Calculated properties

compound, symmetry, system, functional, remark, net p-electron spin within the atom's projector augmented-wave sphere [electrons]
o-hafnium oxide, Pca21, "carbon–silicon defect pair (CO–SiHf), charge -1, spin 1/2, on the O site with 4 Hf at a mean 2.18 Å, about C1 symmetry, nucleus: O with 1 Si at 1.69 Å and 2 Hf at 2.07 to 2.24 Å, 2.64 Å from the atom with the most spin", HSE06, this charge is never the stable one; the electron may be partly the host's own, 0.022